* α-aluminum oxide (R-3c, #167), vacancy-yttrium pair (V(O)–Y(Al)), q = 0: DFT (r2SCAN) (remark: such values missed their lab check) initial-state O 1s core-level binding energy shift relative to the pristine crystal for an atom 2.3 Å from the defect center -0.19 eV, initial-state O 1s core-level binding energy shift relative to the pristine crystal for an atom 2.4 Å from the defect center -0.27 eV, mean initial-state O 1s binding energy shift of 2 atoms at 2.5 Å from the defect centre, relative to the pristine crystal -0.30 eV, mean initial-state O 1s binding energy shift of 3 atoms at 2.7 Å from the defect centre, relative to the pristine crystal 0.25 eV, initial-state O 1s core-level binding energy shift relative to the pristine crystal for an atom 2.8 Å from the defect center 0.09 eV, initial-state O 1s ΔBE referenced to the defect-free host (1 atom, distance to defect center 3.1 Å, algebraic minimum over 2 nonequivalent sites at that distance) -0.43 eV
* amorphous In-Ga-Zn-O (In:Ga:Zn = 1:2:1), Zn atom (neighbours O at 1.91, 1.94, 2.05 and 2.32 Å; nearest metal Ga at 3.00 Å; 2.55 Å from the defect) at an O vacancy (charge +2; the missing O was bonded to 1 In, 1 Ga and 1 Zn; nearest metals Zn at 2.5 Å, In at 2.8 Å, Ga at 2.9 Å, Ga at 3.2 Å and Zn at 3.3 Å): r²SCAN ΔSCF (remark: not checked against measurements; a learned potential made the glass; without the cell's charged background, about 0.2 eV higher per unit of positive charge) Zn 2p core-level shift (CLS) from the mean Zn binding energy in the pristine film 0.58 eV
* SiH3SiH2SiH2 adsorbed on the mixed nickel/silicon-terminated (111) face of NiSi already covered with 8.6 CO species per square nanometer, surface cell area 1.16 nm²: optB88-vdW//rev-vdW-DF2 (remark: the same calculation in rev-vdW-DF2 missed its lab check on clean surfaces; the surface itself rearranges; the layer rearranges into a higher form than its reference, and a lower one may exist) formation energy w.r.t. SiH4(g) + H2(g) -0.47 eV, ΔΔE_ads vs. clean surface (positive = weaker binding) 0.53 eV
* silicon-I, sulfur-gold pair (S(Si)–Au(Si)), charge 0, spin 1/2, about Cs symmetry, nucleus: Si with 3 Si at 2.32 to 2.34 Å and 1 Au at 2.35 Å, 2.35 Å from the atom with the most spin: hybrid DFT (HSE06) (remark: the isotropic part lacks core polarization) isotropic part of the ²⁹Si hyperfine tensor 23.3 MHz, ²⁹Si dipolar hyperfine coupling T (A∥ = a_iso + 2T) 0.66 MHz
* RuTi (Pm-3m, #221), nickel diffusing by the vacancy mechanism, substitutional on the Ru site, paired with V_Ru: RPBE on r²SCAN geometries (remark: the same calculation in r2SCAN missed its lab check; an upper bound) Q at fixed vacancy concentration 3.65 eV
* c-boron nitride, cobalt substituting for boron, charge 0, spin 1, about Cs symmetry, nucleus: B with 4 N at 1.53 to 1.58 Å, 2.6 Å from the atom with the most spin, mean of 2 alike: PBEsol on HSE06 geometries (remark: the sign means little, as η is near 1) ¹¹B nuclear quadrupole coupling eQV_zz/h 0.20 MHz
* hexagonal cadmium selenide, lead substituting for cadmium: r²SCAN+rVV10 Bader charge of the Pb atom in charge state +2 1.04 e, Bader charge of the Pb atom in charge state +1 0.97 e, Bader charge of the Pb atom in charge state 0 0.93 e
* gas-phase reaction Hf(MeCp)2(CH3)2 + Si(OH)(CH3)(OSiH3)2 → Hf(OSi(CH3)(OSiH3)2)(MeCp)(CH3)2 + MeCpH, second reactant: a molecular model of a silanol beside a methyl; surface modeled: a low-k organosilicate; MeCpH: 1-methylcyclopentadiene: PBE0-D3(BJ)//ωB97X-D3(BJ) (remark: not checked against measurements; part of the path wasn't followed, so the barrier may be higher) enthalpic barrier at 298 K from infinitely separated reactants along the singlet reaction path 41.1 kJ/mol
* silicon carbide (SiC) (P63mc, #186), vacant C site at the C-core 90° Shockley partial on the (0001) plane, 4H polytype, Burgers vector 1/3⟨1-100⟩, line along ⟨11-20⟩, glide plane (0001), core structure: glide set, with the single-period reconstruction, one defect per 12.3 Å of line: dielectric-dependent r²SCAN hybrid on r²SCAN geometries (remark: the same calculation in r2SCAN missed its lab check in Si; may include the metastable core's own relaxation) defect–dislocation interaction energy at E_F = E_g/2 above the VBM, attraction counted as positive, charge 0 at the core and +2 in bulk 4.19 eV
* ligand-exchange reaction (COD)Pt(CH3)2 + SiCl4 → (COD)Pt(CH3)Cl + SiCl3CH3 in the gas phase, cod: 1,5-cyclooctadiene: ωB97M-V//ωB97X-D3(BJ) (remark: not checked against measurements) ΔH_rxn at 298 K -52.2 kJ/mol, Δ_rG(100 °C, 1 bar) -58.6 kJ/mol, Δ_rG(200 °C, 1 bar) -60.2 kJ/mol, Δ_rG(300 °C, 1 bar) -61.7 kJ/mol, Δ_rG(400 °C, 1 bar) -63.3 kJ/mol
* (Sb, N) co-doped rutile TiO2 with 1 Sb replacing Ti and 1 N replacing O in 16 formula units, lowest-energy configuration found, zero stress, Fmm2, ideal rutile axes a ≤ b, single domain at 0 K, clamped strain: DFT (LDA) (remark: the same calculation in r2SCAN+rVV10 missed its lab check; functionals disagree on whether it's polar; the cell is polar, so this may be a frozen ferroelectric's response; undoped rutile TiO2 comes out much too soft) average static dielectric constant 249, static dielectric constant ε_0 in the a direction 156, static relative permittivity along the b axis 156, static permittivity parallel to the c axis 435
* gallium arsenide (GaAs) (F-43m, #216), Ge replacing Ga at a full screw dislocation, Burgers vector 1/2⟨110⟩, line along ⟨110⟩, core structure: glide set, reconstructed with a double period, one defect per 16.0 Å of line: DFT (r2SCAN) (remark: not checked against measurements) ε(+1/0) − E_VBM,bulk at the core 0.43 eV, ε(0/-1) − E_VBM,bulk at the core 0.70 eV
* beta-silicon nitride, germanium-germanium pair (Ge(Si)–Ge(Si)), total magnetic moment 0 μB for q = 0 and 1 μB for q = -1: hybrid DFT (HSE06) (remark: one charge is never the lowest (negative U); the pair isn't bound at some charges; from an extrapolated curve; such values missed their lab check) Franck–Condon energy E_FC in final charge state -1, from the ground-state geometry of initial charge state 0 1.40 eV, Huang–Rhys factor in charge state -1, starting from the geometry of charge state 0 32
* Ruddlesden-Popper Sr5Ti4O13 with 4 Sr replaced by Ca per 2 formula units, lowest-energy arrangement found, stress-free relaxation, SG C2221, a ≤ b per the ideal Ruddlesden-Popper cell, single domain at 0 K with strain fixed: r²SCAN+rVV10 with PBEsol's Born charges and ε∞ (remark: this method missed its lab check; functionals disagree over twofold along one direction) average static dielectric constant 198, static dielectric constant ε_0 in the a direction 272, static relative permittivity along the b axis 272, static permittivity parallel to the c axis 49.8
* amorphous In-Zn-O with In:Zn = 2:1, In atom (bonded to 6 O at 2.10 to 2.40 Å), quenched, defect-free, sample ID 5: HSE06 on r²SCAN geometries (remark: such values missed their lab check, which had only other elements; a learned potential made the glass) ¹¹⁵In nuclear quadrupole coupling constant (C_Q) 122 MHz
* HfF4(100) with one added HfF4 unit, reaction Hf* + 4 F* + 4 HBr(g) → HfBr4(g) + 4 HF(g) at the added Hf atom (originally bonded to 6 F), 1.52 nm² cell: ωB97M-V//r²SCAN+rVV10 (remark: r2SCAN+rVV10 missed its lab check on which materials etch) total reaction energy per atom removed 2.93 eV
* antiferrodistortive STO, osmium substituting for titanium, total magnetic moment 0 μB for q = +4 and 1 μB for q = +3: DFT (r2SCAN) (remark: depends on the cell's size; may include a distortion of the host itself; such values missed their lab check) Franck–Condon energy E_FC in final charge state +4, from the ground-state geometry of initial charge state +3 0.62 eV, Huang–Rhys factor in charge state +4, starting from the geometry of charge state +3 13, effective harmonic phonon energy of the q = +4 potential energy curve in the +4/+3 configuration coordinate diagram 33 meV, Franck–Condon energy E_FC in final charge state +3, from the ground-state geometry of initial charge state +4 0.65 eV, Huang–Rhys factor in charge state +3, starting from the geometry of charge state +4 13, effective harmonic phonon energy of the q = +3 potential energy curve in the +4/+3 configuration coordinate diagram 35 meV
* amorphous SiO2 with 2.1 OSiMe3 and 2.1 OH per nm², band of the rock of CH3 bonded to Si (the 3rd highest in wavenumber of 3 such; 4 modes per cell), 1.5 nm² cell: DFT (PBEsol) (remark: not checked against measurements; one small patch, and a learned potential made the glass; rough, from few k-points) IR band intensity per simulation cell (sum over both field directions parallel to the surface) 8.7 km/mol
* S in-diffusion at Si-terminated ZrSi2(021), axes c < a < b, 1.6 S atoms/nm², from the most stable surface site to the most stable site within 2.58 Å below the surface: RPBE + harmonic transition-state theory on rescaled rev-vdW-DF2 geometries and vibrations (remark: not checked against measurements) log₁₀(k/s⁻¹) at 200 °C -38.0, log₁₀(k/s⁻¹) at 300 °C -29.2, log₁₀(k/s⁻¹) at 400 °C -23.0
* bare Mo(110), surface Mo atom (bonded to 10 Mo, and to O of the adsorbate; 0.1 Å above the adsorbate-free surface's top heavy atom; one of 2 alike) beside intact adsorbed BuPO3H2, coverage 0.65 per nm²: r²SCAN on r²SCAN+rVV10 geometries Q_Bader of Mo (ground state) 0.12 e, Bader charge of Mo with the core hole (hole charge included) -0.31 e
* GaF3(01-12) at its fivefold site, ligand transfer F* + Al(C2H5)3 → C2H5* + AlF(C2H5)2, which hands C2H5 to a top Ga atom (originally bonded to 5 F), 2.01 nm² surface cell: HSE06-D3(BJ)//r²SCAN+rVV10 (remark: r2SCAN+rVV10 missed its lab check on barriers; a lower path may exist) energy barrier from the adsorbed state 0.55 eV, energy of the transition state relative to the isolated reactants -2.10 eV, barrier for the reverse step, starting from the adsorbed products 0.45 eV
* V_N near the interfaces of Si3N4 on polar-terminated Al0.25Ga0.75N, 3.9 Å into Al0.25Ga0.75N from its metal-face (0001) plane, which forms interface 1 with Si3N4: hybrid DFT (HSE06) (remark: one site in one model; shallow levels aren't counted) stable charge state q at E_F = E_V (Al0.25Ga0.75N) 3 e, lowest-energy charge state with the Fermi level at the Al0.25Ga0.75N CBM -1 e
* reaction Ti(N(CH3)2)2(NH2)Cl* + H* → Ti(N(CH3)2)2(NH2)* + HCl* on N/Ti-terminated TiN(100): r²SCAN+rVV10//rev-vdW-DF2 (remark: the same calculation in rev-vdW-DF2 missed its lab check; the saddle is only one stage's, and another may be higher; freeing the products takes more than this barrier; DFT didn't follow the whole path; a reactant or product has no intact minimum) activation energy relative to the separately adsorbed reactants 2.64 eV
* amorphous In-Ga-Zn-O (In:Ga:Zn = 2:1:3), O atom (bonded to 2 In and 2 Ga; 3.54 Å from the defect) at interstitial H (charge +1; as a hydroxyl; nearest metals Zn at 2.4 Å, Zn at 2.5 Å, In at 2.5 Å, Ga at 2.7 Å and In at 2.7 Å): HSE06 on r²SCAN geometries (remark: such values missed their lab check; a learned potential made the glass; includes a lasting rearrangement of the glass) C_Q(¹⁷O) 3.00 MHz